Computed values

Substitutional Ti on the Hf site (TiHf) in HfO2 (space group Pca21) (charge -1, spin 1/2, about C1 symmetry, nucleus: O with 3 Hf at 2.09 to 2.20 Å and 1 Ti at 2.18 Å, 2.18 Å from the atom with the most spin) was studied in HSE06 (remark: the electron may be partly the host's own), where its ¹⁷O HFC principal value Aii (lowest in magnitude) equals -2.26 MHz, its ¹⁷O principal hyperfine coupling constant (middle by magnitude) equals 3.41 MHz, its largest-magnitude principal value of the ¹⁷O hyperfine tensor equals 4.30 MHz and its core spin-polarisation contribution to A_iso(¹⁷O) equals 0.29 MHz.